Calculated properties

With optB88-vdW//r2SCAN+rVV10, we obtain for the reaction MoOF4 → MoOF4* (between the inhibitors) at a full inhibitor layer of butanethiol (bound by BuSH → C4H9S* + ½ H2; 6.1 per nm²), less one molecule per cell, on W(110) (clean surface) (1.48 nm² supercell) (remark: not checked against measurements; the reference layer relaxed to a lower form; the top may be a constrained point on the way into the layer) a ΔE‡ relative to the separated reactants of -1.42 eV.